Calculated properties

r2SCAN+rVV10 gives the (010) surface of InNHCl [Pmn21] a VBM depth below vacuum (semi-local functional) of 6.94 eV and a semi-local DFT electron affinity (EA) of 4.60 eV.

G0W0 from r2SCAN, with spin-orbit coupling where it matters, at 300 K predicts that Ga$_2$TeSe [P6$_3$mc, #186] (start: r²SCAN, carriers: holes) has a DOS mass of holes m$_{dh}$ from G0W0 quasiparticle bands of 0.38 m_e.